- sapphire (Al<sub>2</sub>O<sub>3</sub>), fluorine–calcium complex (F<sub>O</sub>–Ca<sub>Al</sub>), charge +1, spin 1/2, about C1 symmetry, nucleus: O with 4 Al at 1.87 to 2.17 Å and 1 O at 2.12 Å, with the most spin: HSE a<sub>iso</sub>(¹⁷O) -60.1 MHz, ¹⁷O anisotropic hfi parameter (A∥ − a)/2 -80.5 MHz, ¹⁷O quadrupole coupling constant -8.36 MHz, electric field gradient asymmetry parameter 0.40, integrated spin magnetization in the atom's Voronoi volume 0.488 electrons, l = 0 projected spin population in the atom's PAW sphere 0.011 electrons
- amorphous In-Ga-Zn-O (In:Ga:Zn = 3:1:2), O atom (neighbours Ga at 1.86 Å (which has 4 O), Ga at 1.88 Å (4 O), Ga at 1.89 Å (3 O); 3.09 Å from the defect) at an O vacancy with one H 3.6 Å away (charge 0; as H on metal; the missing O was bonded to 3 In and 1 Ga; the metals nearest to the vacant site are Zn at 1.7 Å, Ga at 1.8 Å, In at 2.5 Å, Zn at 2.9 Å and Zn at 3.5 Å): HSE06 on r²SCAN geometries (remark: not checked against measurements; a learned potential made the glass; this form is never the stable one in HSE06) ¹⁷O Fermi contact term -65.5 MHz, ¹⁷O hyperfine coupling A<sub>xx</sub> (smallest-magnitude principal value) -56.3 MHz, oxygen-17 principal hyperfine parameter A of intermediate magnitude -56.8 MHz, ¹⁷O HFC tensor principal value of greatest magnitude -83.5 MHz
- amorphous In-Ga-Zn-O (In:Ga:Zn = 2:1:2), O atom (neighbours In at 2.09 Å (which has 4 O), In at 2.12 Å (5 O), Zn at 2.17 Å (4 O), In at 2.18 Å (5 O); 2.32 Å from the defect) at an O vacancy (charge +2; the missing O was bonded to 2 In, 1 Ga and 1 Zn; nearest metals Ga at 2.1 Å, Zn at 2.4 Å, In at 2.4 Å, In at 2.7 Å and Ga at 3.0 Å), 1 eV broadening, energies calibrated against the measured ZnO peak: r²SCAN with a full core hole (remark: not checked against measurements; a learned potential made the glass; includes a lasting rearrangement of the glass) σ<sub>peak</sub> (O K-edge absorption, 1st of 3 peaks) 1.09 Mb, X-ray absorption cross-section σ at the 2nd of 3 O K-edge peaks 0.66 Mb, O K-edge XAS peak height (absolute cross section, 3rd of 3 peaks) 0.47 Mb
- gaseous Ga(GeH3)Cl2, name: dichloro(germyl)gallium: binary-encounter-Bethe (BEB) theory on G0W0 levels//ωB97X-D3(BJ) (remark: not checked against measurements) total electron ionization cross section at 100 eV 13.5 Å², total electron ionization cross section at 200 eV 10.5 Å², total electron ionization cross section at 500 eV 6.23 Å², total electron ionization cross section at 1000 eV 3.83 Å²
- substitutional Hf at a top-layer Si site of Ni/Si-terminated NiSi(010), indexed with b < a < c: BEEF-vdW on rescaled rev-vdW-DF2 geometries (remark: the same calculation in rev-vdW-DF2 missed its lab check on pure metals) energy to replace one silicon atom with hafnium using the elemental solids as reservoirs -0.14 eV, ΔE<sub>seg</sub> (this site minus the equivalent site at 5.0 Å depth) -0.92 eV
- baddeleyite-type HfO<sub>2</sub>, vacancy–tungsten complex (V<sub>Hf</sub>–W<sub>Hf</sub>), charge -1, spin 1/2, about C1 symmetry, nucleus: Hf with 7 O at 2.04 to 2.26 Å, 4.28 Å from the atom with the most spin: PBEsol on HSE06 geometries (remark: this charge is never the stable one) integrated spin magnetization in the atom's Voronoi volume 0.001 electrons
- unsupported (111) thin film of fluorite-structured CeO<sub>2</sub> (Fm-3m) with 5 cation layers, O adatoms bound as peroxide, 2 per 51 Å² on each surface: r²SCAN on r²SCAN+rVV10 geometries (remark: not checked against measurements) γ<sub>surf</sub> (mean of both faces, relative to the crystal and free O2 at 0 K) 1.09 J m-2, ΔE relative to bulk Fm-3m fluorite and free O<sub>2</sub> (0 K) 345.7 meV per cation, oxygen adsorption energy E<sub>ads</sub> per adatom in the peroxo configuration, with respect to the clean film and O<sub>2</sub> (exothermic if negative) 0.387 eV, absolute electrostatic potential energy difference between the vacuum regions on either side of the slab 0.00 eV
- aqueous oxidation of the Si-Ge bond in SiH<sub>2</sub>(OH)-GeH<sub>3</sub>, a cluster model of SiGe, by peracetic acid with HF, 3 further explicit waters, etchant at 1 mol/L, its parts already together, a second alternative to the lowest path found, multistep oxidation: LC-ωPBE-D3(BJ)/SMD//B3LYP-D4 (remark: this method missed its lab check; ωB97M-V's barriers for Ge and SiGe are far above those from measured etch rates) effective activation Gibbs energy at 25 °C (maximum rise above the lowest preceding minimum, reactants included) 109.3 kJ mol⁻¹
- aqueous Al-O scission with H<sub>2</sub>O<sub>2</sub> as the etching species (no O-O cleavage, Al(OH)<sub>2</sub>(H<sub>2</sub>O)-OAl(OH)<sub>2</sub>(H<sub>2</sub>O) cluster for Al<sub>2</sub>O<sub>3</sub>), 3 extra explicit H2O, [etchant] = 1 M, incoming ligand coordinates to the metal first: r²SCAN-D4/SMD//B3LYP-D4 (remark: this method missed its lab check; the change with temperature is unreliable; the metal has fewer neighbors than in many solids, so may react far more easily than its film; the metal may hold too few waters; ωB97M-V's barriers on metals are below measured ones; forms with a further bridge, which can be much lower, were left out) log10 of the reaction rate per bond in 1/s from the Eyring equation at 80 °C with 1 M etchant 6.1
- nitrogen vacancy near the interface of (0001)-oriented GaN with Al<sub>2</sub>SiO<sub>5</sub>, in GaN, 0.8 Å from interface 2 (GaN (000-1), N face, against Al<sub>2</sub>SiO<sub>5</sub>), 3 Ga + 1 Si neighbours: r²SCAN (remark: one site in one model; includes a wider rearrangement of the stack; the same calculation in HSE06 missed its lab check) +3/+1 trap level above the GaN valence band edge 0.18 eV
- antipolar orthorhombic (Pbca) ZrO<sub>2</sub> co-doped with 3.12 cat.% Ca and 3.12 cat.% W, fully relaxed, single Zr<sub>30</sub>CaWO<sub>64</sub> SQS: GGA-PBEsol (remark: not checked against measurements) calculated band-gap energy (counting any defect levels) 2.59 eV
- gaseous Mg(EtCp), name: (ethylcyclopentadienyl)magnesium: binary-encounter-Bethe (BEB) theory on G0W0 levels//ωB97X-D3(BJ) (remark: not checked against measurements) Maxwellian-averaged ionization rate coefficient at an electron temperature of 2 eV 1.9e-15 m³/s, Maxwellian-averaged ionization rate coefficient at an electron temperature of 3 eV 9.4e-15 m³/s, Maxwellian-averaged ionization rate coefficient at an electron temperature of 5 eV 4.3e-14 m³/s, Maxwellian-averaged ionization rate coefficient at an electron temperature of 10 eV 1.8e-13 m³/s
- single Pt atom adsorbed on Ag(100): transition-state theory on RPBE with r²SCAN+rVV10's prefactor (remark: the same calculation in r2SCAN+rVV10 missed its lab check on barriers) adatom hop rate per path along the easy diffusion direction at 25 °C 0.00012 s⁻¹, adatom hop rate per path along the easy diffusion direction at 100 °C 0.22 s⁻¹, adatom hop rate per path along the easy diffusion direction at 250 °C 1200 s⁻¹, adatom hop rate per path along the easy diffusion direction at 400 °C 140000 s⁻¹
- BN (space group F-43m), hydrogen–carbon complex (H<sub>i</sub>–C<sub>B</sub>), charge +1, spin 1/2, about C3v symmetry, nucleus: N with 4 B at 1.53 to 1.57 Å, 3.69 Å from the atom with the most spin, mean of 3 alike: PBEsol on HSE06 geometries isotropic part of the nitrogen-14 hyperfine tensor 3.71 MHz, ¹⁴N anisotropic hyperfine constant b (A∥ = a + 2b) 0.52 MHz, ¹⁴N nuclear quadrupole coupling constant 0.12 MHz, integrated spin magnetization in the atom's Voronoi volume 0.009 electrons
- Ru (space group P6<sub>3</sub>/mmc), unsupported (0001) film with a thickness of 2.99 nm, made, slab of 14 atomic layers, ordered H adlayer (7.9 atoms/nm²) on the top surface, 300 K, transport along [11-20]: RPBE on rescaled r²SCAN geometries (remark: not checked against measurements) ballistic electrical conductance per unit transverse length 53.5 G₀/nm, Sharvin conductance per unit area 1.38 ×10¹⁵ S/m², bulk-normalized ballistic conductance per area 0.959, (σ/τ)/(σ/τ)_bulk at equal constant τ 0.788, ballistic conductance normalised by that of the bare film for the same transport direction 0.930
- Co (space group P63/mmc), free-standing 1.7 nm thick (10-10) film, 16 atomic layers, both faces Co-terminated and cut 0.71 Å above the next layer, 300 K, current along [1-210]: RPBE on rescaled PBEsol geometries (remark: not checked against measurements) G<sub>ball</sub>/W (ΔE<sub>F</sub> = -0.2 eV) 23.8 G₀/nm, G<sub>ball</sub>/W (ΔE<sub>F</sub> = -0.1 eV) 24.5 G₀/nm, G<sub>ball</sub>/W (ΔE<sub>F</sub> = +0.1 eV) 25.2 G₀/nm, G<sub>ball</sub>/W (ΔE<sub>F</sub> = +0.2 eV) 25.7 G₀/nm
- amorphous In-Ga-Zn oxide (In:Ga:Zn = 1:4:1), Ga atom (with a share of the trapped electrons; neighbours O at 1.88, 1.89 and 1.97 Å; nearest metal Zn at 2.33 Å; 3.94 Å from the defect) at interstitial H (charge -1; as a hydroxyl; nearest metals Zn at 2.4 Å, Ga at 2.5 Å, Zn at 2.6 Å, Ga at 2.6 Å and In at 3.1 Å): HSE06 on r²SCAN geometries (remark: such values missed their lab check; a learned potential made the glass; metals trap two of the electrons, and in HSE06 such forms are almost never as stable as charge +1; includes a lasting rearrangement of the glass) ⁷¹Ga quadrupole coupling constant (C_Q) -30.7 MHz, quadrupolar asymmetry parameter η<sub>Q</sub> 0.38
- ordered ZnSe<sub>0.25</sub>S<sub>0.75</sub> (space group P-43m), chlorine in an interstitial position, atomically ordered alloy: r²SCAN (remark: the guest may have taken a host atom's site) Bader charge of the Cl atom in charge state +1 -0.64 e
- amorphous indium zinc oxide with an atomic In:Zn ratio of 2:1, O atom (neighbours In at 2.08 Å (which has 6 O), In at 2.12 Å (5 O), In at 2.14 Å (5 O)), defect-free, melt-quenched sample 4, broadened by 1 eV, energy scale aligned to the experimental peak of ZnO: r²SCAN with a full core hole (remark: such values missed their lab check; a learned potential made the glass) leading-edge position of the O K-edge XAS at σ<sub>abs</sub> = 0.25 Mb 531.10 eV, E<sub>centroid</sub> (O K-edge XAS, 528–548 eV) 538.22 eV, O K-edge NEXAFS peak position (1st of 3) 532.8 eV, O K-edge absorption peak energy (2nd of 3 peaks) 535.7 eV, O K-edge XAS peak energy E<sub>peak</sub> (3rd of 3) 539.6 eV
- bare (-111) surface of monoclinic ZrO<sub>2</sub>, surface Zr atom (bonded to 6 O, and to O of the adsorbate; 1.1 Å below the adsorbate-free surface's top heavy atom; one of 3 alike) beside reacted Ti(OiPr)4 (split into C9H21O3Ti (on O and Zr) and C3H7O (on Zr)), surface concentration Γ = 0.56 nm⁻²: PBEsol ΔSCF on r²SCAN+rVV10 geometries (remark: its lab check passed, but had no case like this; other products may be lower; less sure for a transition metal in a compound) Zr 3d5/2 binding energy shift relative to the substrate peak -0.06 eV
- scission of surface-bound HCOOH into surface-bound HCO and OH on Rh(211) predosed with Cl to 5.6 atoms/nm², in-plane cell area 1.07 nm²: harmonic transition-state theory on rev-vdW-DF2 (remark: this method missed its lab check on clean surfaces' barriers; the barrier may be too high, as the path starts above the reactants' lowest state; the layer rearranges into a higher form than its reference, and a lower one may exist) base-10 logarithm of the forward reaction rate constant in s⁻¹ at 200 °C 2.0, base-10 logarithm of the forward reaction rate constant in s⁻¹ at 300 °C 3.8, base-10 logarithm of the forward reaction rate constant in s⁻¹ at 400 °C 5.0, log10 of the site-normalized backward rate constant in s⁻¹ at unit coverages, 300 °C 7.0, common logarithm of the reaction probability per surface collision from the gas phase at 300 °C, layer blocking not included -8.2
- amorphous indium zinc oxide with an atomic In:Zn ratio of 1:5, O atom (bonded to 2 In and 2 Zn; 3.00 Å from the defect) at interstitial H (charge -1; as a hydroxyl; nearest metals Zn at 2.4 Å, Zn at 2.4 Å, Zn at 2.6 Å, Zn at 2.8 Å and In at 2.9 Å): LAK on r²SCAN geometries (remark: such values missed their lab check; a learned potential made the glass; it may ionize in a larger cell; metals trap two of the electrons, and in HSE06 such forms are almost never as stable as charge +1) oxygen-17 quadrupolar coupling C_Q 2.80 MHz
- amorphous indium zinc oxide with an atomic In:Zn ratio of 5:1, O atom (neighbours In at 2.10 Å (which has 6 O), In at 2.11 Å (5 O), In at 2.14 Å (6 O); 2.56 Å from the defect) at an O vacancy holding two H (charge 0; as two H on metals; the missing O was bonded to 3 In; nearest metals In at 2.0 Å, In at 2.3 Å, In at 2.5 Å, Zn at 2.9 Å and In at 3.4 Å): LAK ΔSCF on r²SCAN geometries (remark: not checked against measurements; a learned potential made the glass) O 1s core-level shift (CLS) from the mean O binding energy in the pristine film -0.84 eV
- scission of the hafnium–oxygen bond of Hf(OH)<sub>3</sub>-OAl(OH)<sub>2</sub>(H<sub>2</sub>O), a cluster model of doped or mixed HfO<sub>2</sub>, by HCl in water, 3 additional explicit water molecules, 1 M preassociated etchant, direct pathway without adduct formation: ωB97M-V/SMD//B3LYP-D4 (remark: this method missed its lab check; includes the metal's uptake of water; the metal may hold too few waters; forms with a further bridge, which can be much lower, were left out) G<sub>rel</sub> of the reactant complex (RC) at 25 °C, with the infinitely separated reactants set to zero -103.6 kJ mol⁻¹, relative free energy of the TS (Hf-Cl formation and Hf-O cleavage, separated reactants = 0, 25 °C) -58.7 kJ mol⁻¹, ΔG(separated reactants → product complex) at 25 °C -99.1 kJ mol⁻¹